Simulation summary

At the r2SCAN on HSE06 geometries level, Ga on Zr's site next to Ti on Zr's site in monoclinic ZrO2 (P21/c) (charge 0, spin 1/2, about C1 symmetry, nucleus: Zr with 7 O at 2.05 to 2.23 Å, 2.15 Å from the atom with the most spin) (remark: hardly checked against measurements for such a metal; a lower, rearranged state exists; the isotropic part is numerically unsure by about 3 MHz; the isotropic part lacks core polarization; in a test radical the isotropic part was over 25% off the all-electron value) shows an isotropic ⁹¹Zr hyperfine coupling a of 11.1 MHz. At the r2SCAN on HSE06 geometries level, a nearest-neighbor Si(Hf)–Si(Hf) pair in ordered Hf0.5Zr0.5O2 (Pc) (polar orthorhombic phase, Hf and Zr in alternate (001) planes, charge +1, spin 1/2, about C1 symmetry, nucleus: Zr with 7 O at 2.09 to 2.29 Å, 3.7 Å from the atom with the most spin) (remark: a lower, rearranged state exists; the isotropic part is numerically unsure by about 3 MHz; the isotropic part lacks core polarization; in a test radical the isotropic part was over 25% off the all-electron value) shows an isotropic ⁹¹Zr hyperfine coupling a of 2.93 MHz.